Simulation summary

crystal, case, functional, remark, result
amorphous HfO2 surface with F at an areal density of 6.7 atoms/nm², "O atom (bonded to H and C; donating an H bond to F) of intact adsorbed acetic acid, surface concentration Γ = 0.84 nm⁻²", PBEsol ΔSCF on r2SCAN+rVV10 geometries, "its lab check passed, but had no case like this; one small patch, and a learned potential made the glass; the surface is metastable, as it has a lower form; at best metastable, as a reacted form is lower; a bond of the surface opens", "E_B(O 1s) (adsorbate-free surface E_vac = 0, calibrated to one experimental line) 540.05 eV; O 1s binding energy shift relative to the substrate peak 4.27 eV"
clean α-Al2O3(0001), "O atom (bonded to C and Ti, and to Al of the surface; one of 3 alike) of intact adsorbed Ti(OMe)4, surface concentration Γ = 0.73 nm⁻²", r2SCAN ΔSCF on r2SCAN+rVV10 geometries, "its lab check passed, but had no case like this", "E_B(O 1s) (adsorbate-free surface E_vac = 0, calibrated to one experimental line) 537.48 eV; O 1s binding energy shift relative to the substrate peak 2.14 eV; initial-state contribution to the substrate-referenced oxygen 1s binding-energy shift 2.01 eV; core-hole screening contribution to the O 1s BE shift relative to the substrate signal 0.13 eV"
"hydroxylated α-cristobalite SiO2(101) (single silanols, 4.9 OH/nm²)", "surface O atom (bonded to Si, and to Si of the adsorbate; 0.1 Å above the adsorbate-free surface's top heavy atom) beside the adsorbed product of the step O-SiHCl2* + O3 → O-SiCl2(OOOH)* (earlier: SiHCl3 binds at O-H and loses Cl as HCl), surface concentration Γ = 0.61 nm⁻²", PBEsol ΔSCF on r2SCAN+rVV10 geometries, "its lab check passed, but had no case like this; the product may have lower forms", "E_B(O 1s) (adsorbate-free surface E_vac = 0, calibrated to one experimental line) 538.29 eV; O 1s binding energy shift relative to the substrate peak 0.35 eV"
"hydroxylated monoclinic ZrO2(-111), with 4.5 bridging OH per nm²", "surface O atom (bonded to 2 Zr, and to Zr of the adsorbate; 0.4 Å below the adsorbate-free surface's top heavy atom) beside the adsorbed product of the step O-H* + O-Zr(NMe2)3* → (O)2Zr(NMe2)2* + HNMe2 (earlier: Zr(NMe2)4 binds at O-H and loses NMe2 as HNMe2), coverage 0.75 per nm²", HSE06 ΔSCF on r2SCAN+rVV10 geometries, "its lab check passed, but had no case like this; the product may have lower forms", "E_B(O 1s) (adsorbate-free surface E_vac = 0, calibrated to one experimental line) 534.19 eV; O 1s binding energy shift relative to the substrate peak -0.44 eV"
bare β-Ga2O3(010), "surface O atom (bonded to 2 Ga, and to Si of the adsorbate; 0.9 Å above the adsorbate-free surface's top heavy atom) beside reacted SiHMe3 (split into C3H9Si (on O) and H (on Ga)), coverage 0.73 per nm²", PBEsol ΔSCF on r2SCAN+rVV10 geometries, "its lab check passed, but had no case like this; the surface is metastable, as it has a lower form; other products may be lower", "E_B(O 1s) (adsorbate-free surface E_vac = 0, calibrated to one experimental line) 537.45 eV; O 1s binding energy shift relative to the substrate peak 1.03 eV"